Computed values

Q: What does r2SCAN meta-GGA give for HfTiO4 (space group P2/c)?
A: The calculated density is 6.328 g cm⁻³, the mean nearest-neighbour (NN) spacing is 1.948 Å, the unit cell dimension a is 5.475 Å, the b lattice parameter is 5.488 Å, the c is 5.749 Å and the angle between the a and c axes of the conventional cell is 118.1 °.
In the lab, HfTiO4 (Pbcn) shows a density of 7.21 g/cm³.

Q: What does PET-MAD-S 1.6 (machine-learned potential) give for Cs2TiSe3 (space group Cmcm) (+2% biaxial strain in the (010) plane)?
A: The atomic volume is 36 Å3/atom.